When a Ga atom (bonded to 4 O; 3.60 Å from the defect) at an O vacancy holding one H (charge +1; as H on metal; the missing O was bonded to 3 In; nearest metals In at 2.1 Å, In at 2.1 Å, In at 2.2 Å, Zn at 2.9 Å and Ga at 3.4 Å) in amorphous InGaZnO4 (cooled at 3 K/ps) is calculated with HSE06 on r²SCAN geometries (remark: such values missed their lab check; a learned potential made the glass), the gallium-71 quadrupolar coupling C_Q is 12.1 MHz.
When F/Ir(110) (fcc) with one F adatom per cell (A = 125 Å² per surface cell) is calculated with r²SCAN + Boltzmann transport (remark: this method missed its lab check), the fraction of drift momentum lost in surface scattering, 1 - p (0 if specular) is 0.542, the thickness-normalized surface resistivity contribution, Δρ·t per surface, thick film, current-direction average is 3.79 μΩ cm nm, the thickness-normalized surface resistivity contribution, Δρ·t per surface, thick film, [1-10] current direction is 2.75 μΩ cm nm, the thickness-normalized surface resistivity contribution, Δρ·t per surface, thick film, [001] current direction is 4.82 μΩ cm nm, the diffuse scattering cross section per defect is 8.2 Å² and the Δ(ρd) at 1 defect/nm², relative to the clean surface is 0.57 μΩ cm nm.
We ran DD-RSH-CAM on the B interstitial (B_i) in diamond (C) (remark: a lower state may be missing; the guest may have taken a host atom's site; this method missed its lab check on levels) and found that its ZPL energy for electron capture by the 0 charge state is 2.83 eV, its reorganization energy for electron capture by the q = 0 defect is 0.30 eV, its average phonon energy for electron capture in charge state 0 is 117 meV, its Huang–Rhys factor S (lower bound, electron capture, q = 0) is 2.6, its classical NMP barrier (e⁻ capture, initial charge state 0) is 5.29 eV and its emission peak energy for radiative electron capture in charge state 0 is 2.53 eV.
We ran GGA-PBEsol on wurtzite-type Al0.75Sc0.25N doped with silicon on 2.08% of the cation sites and carbon on 2.08% of the anion sites (zero stress, one Al35Sc12SiCN47 special quasirandom structure (SQS), single-domain) (remark: the same calculation in r2SCAN+rVV10 missed its lab check) and found that its piezoelectric coefficient d33 is 19.1 pm/V, its piezoelectric coefficient d31 is -6.9 pm/V, its piezoelectric coefficient d15 is -2.8 pm/V and its effective thin-film piezoelectric constant d33,f, clamped in plane, along c is 11.04 pm/V.
When Ag replacing one Pd atom in isolated 1L pentagonal PdSe2 is calculated with HSE06 hybrid DFT, the favoured charge state q for E_F in the middle of the gap is 0.00 e, the upper limit of the stable charge-state range is 1 e and the most negative stable charge state is -1 e.
When a Ga atom (bonded to 4 O; 3.70 Å from the defect) at interstitial H (charge -1; as a hydroxyl; nearest metals Ga at 2.3 Å, Zn at 2.5 Å, Zn at 2.8 Å, Zn at 2.9 Å and Zn at 3.0 Å) in amorphous Ga-Zn oxide (Ga:Zn = 1:1) is calculated with HSE06 on r²SCAN geometries (remark: such values missed their lab check; a learned potential made the glass; metals trap two of the electrons, and in HSE06 such forms are almost never as stable as charge +1; includes a lasting rearrangement of the glass; the sign means little, as η is near 1), the gallium-71 quadrupolar coupling C_Q is 20.9 MHz.
We ran r2SCAN meta-GGA on an In atom (bonded to 5 O; to 6 O without the defect; 3.91 Å from the defect) at an O vacancy (charge 0; the missing O was bonded to 1 In, 1 Ga and 1 Zn; nearest metals In at 1.4 Å, Zn at 1.9 Å, Zn at 2.7 Å, Ga at 3.1 Å and In at 3.4 Å) in amorphous mixed oxide of indium, gallium and zinc in the atomic proportions 4:2:3 (remark: not checked against measurements; a learned potential made the glass; with the core hole its sign may differ) and found that its initial-state contribution to the In 1s binding energy shift from the average over In atoms in the defect-free film is -0.13 eV and its initial-state indium 1s core-electron binding energy minus that of the same atom without the defect is -0.13 eV.
We ran optB88-vdW//rev-vdW-DF2 on the conversion of Ta(CH3C(CH2)(CH3)N) to Ta plus CH3C(CH2)(CH3)N (all adsorbed) on a TaSi2(10-12) slab terminated by Si atoms (remark: the same calculation in rev-vdW-DF2 missed its lab check; the saddle has no imaginary mode on a rigid slab; the surface itself rearranges) and found that its E_a from the adsorbed reactant is 1.49 eV.
When the gas-phase reaction GaH2(OtBu) → GaH2(OH) + Me2C=CH2 is calculated with PBE0-D3(BJ) (remark: not checked against measurements), the Δ‡H at 298 K (one step) is 239.0 kJ mol⁻¹ and the single-step entropy of the transition state relative to the reactants at 298 K and 1 bar is 15 J/(mol K).
We ran B3LYP-D4/C-PCM on the third transition state in the aqueous cleavage of the Si-N bond of Si(CH3)2(NH2)-NHSiH3 (a cluster model of SiCN) by water (helped by H3PO4) (3 further explicit waters, etchant at 1 mol/L, associative path; at this point: Si-N breaks) and found that its Si–N distance to the leaving group is 2.567 Å and its imaginary frequency magnitude is 90 cm⁻¹.
We ran HSE06 hybrid DFT on a N-for-O substitution (NO) in θ-Al2O3 (charge +2, spin 1/2, on the O site with 3 Al at a mean 1.83 Å, about C1 symmetry, nucleus: O with 1 N at 1.38 Å and 2 Al at 1.85 to 2.24 Å, 1.38 Å from the atom with the most spin) and found that its l = 1 component of the spin population in the atom's PAW sphere is 0.155 electrons.
We ran HSE06-D3(BJ)//r²SCAN+rVV10 on the etch step (*Si)3Si• + COF2(g) → (*Si)3SiF + COF(g) (the dangling bond taking F from COF2) on H-covered Si(111) with one adatom bound to each topmost Si (1.15 nm² surface cell) (remark: not checked against measurements) and found that its pre-reaction adsorption energy (negative = favorable) is -0.19 eV, its energy of the separated products relative to the separated reactants is -0.34 eV, its E(adsorbed products) − E(separated reactants) is -0.51 eV and its energy required to desorb the volatile reaction product is 0.17 eV.
When SiFCH3(ads) → SiCH3(ads) + F(ads) on NiSi(111) with mixed Ni/Si termination is calculated with RPBE//rev-vdW-DF2, the E_a from the adsorbed reactant is 0.69 eV.
We ran ωB97X-D3(BJ) on the transition state of the gas-phase addition RuOF4 + HCl → Ru(OH)ClF4 (triplet path) (remark: spin-contaminated) and found that its r_H–Cl (breaking bond) is 1.47 Å, its Mayer bond order (MBO) of the H–Cl bond being broken is 0.61, its forming Ru–Cl bond length is 2.43 Å, its Ru–Cl Mayer bond order (forming bond) is 0.69, its forming H–O bond length is 1.38 Å and its H–O Mayer bond order (forming bond) is 0.29.
When the reaction Co(iPr-dad)2* → Co(iPr-dad)* + iPr-dad* on Si-terminated CoSi2(111) (iPr-dad: 1,4-diisopropyl-1,4-diazabutadiene) is calculated with harmonic transition-state theory on r²SCAN+rVV10//rev-vdW-DF2 (remark: the same calculation in rev-vdW-DF2 missed its lab check on barriers; DFT didn't follow the whole path), the log10(k_f/s⁻¹) at 200 °C is 10.3, the log10(k_f/s⁻¹) at 300 °C is 10.9, the log10(k_f/s⁻¹) at 400 °C is 11.3, the log10 of the reverse rate constant in s⁻¹ at 300 °C, per site at unit coverages is -19.4 and the log10 of the fraction of gas-phase collisions with the surface that lead to reaction at 300 °C is 0.0.
We ran RPBE//r²SCAN+rVV10 on the removal of one surface atom as PtI4(g) on I/Pt(111) with 11.2 I atoms nm⁻² adsorbed on the originally clean surface (0.80 nm² surface cell) (remark: not checked against measurements; a rebuilt layer, which a real surface needn't reach; an upper bound) and found that its E_removal (easiest site found, any ligands from the surface) is 0.49 eV.